Calculations on LiNbPtCd in F-43m (on the lattice of LiNbPtZn) with DFT-r2SCAN yield a computed smallest direct gap of 1.059 eV.

Calculations on Si3P4 in Fd-3m with PET-MAD-S 1.6 (machine-learned potential) yield a volume of 17 Å³/atom.

With DFT (LDA), we obtain for titanium monoaluminide in Cmcm a density of states within about 0.4 eV of the Fermi level of 0.876 states/eV per atom and a highest zone-centre vibration of the computed cell of 435.1 cm⁻¹.

With DFT-r2SCAN, we obtain for SrScAu2Ga2 in P-3m1 a volume of 22 Å³/atom.

With DFT-HSE06, we obtain for Ba3O2Se in P-3m1 (at the lattice parameters of Ba3O2S) a computed band gap of 2.4 eV.

Calculations on MgLaPt2Al2 in P-3m1 with mBEEF yield a density of states within about 0.2 eV of the Fermi level of 0.552 states/eV per atom.

Calculations on RbAuS in Cmcm (at the lattice parameters of KAuS) with DFT-HSE06 (remark: doubtful: it relaxed to a cell whose proportions differ from the given one's by over 8%) yield a computed smallest direct gap of 3.249 eV.

With DFT-PBEsol, we obtain for Cd6MgTe7 in R3m a volume of 34 Å³/atom.

Calculations on HfTiMnPt in P4mm with OFR2 yield a formation energy of -0.7 eV/atom.

With HSE12s, we obtain for titanium orthosilicate in I-4 (+3% biaxial strain in (001), no Poisson relaxation) a computed smallest direct gap of 6.033 eV.

With GFN1-xTB (tight binding), we obtain for SnGeSi4 in P3m1 a lowest optical phonon at the zone centre (negative if imaginary) of 43.09 cm⁻¹.

With PET-OMAD-S (machine-learned potential), we obtain for SnHfO3 in P21/m a volume of 14 Å³/atom.

With DFT (LDA), we obtain for ordered Sr0.5Ca0.5F in R-3m (remark: doubtful) a mean Fermi velocity of 2.807 10⁵ m/s.

Calculations on Cu2SiS2Te in Imm2 (P = 8 GPa) with DFT-r2SCAN yield a lowest optical phonon at the zone centre (negative if imaginary) of 63.56 cm⁻¹.

Calculations on K2TeBr4I2 in I4/mmm with PET-OMAD-S+D3(BJ) (machine-learned potential) yield a formation energy of -1.2 eV/atom.

Calculations on AlLuO3 in P-6m2 with DFT-HSE06 yield a computed band gap of 4.0 eV.